Simulation summary

Crystal, Symmetry, Theory, Average volume per atom [Å³ per atom]
KPt2Te3, R-3m, r2SCAN+rVV10, 29.3
NaSr4GdYAl(BO3)6, P1, r2SCAN0, 11.7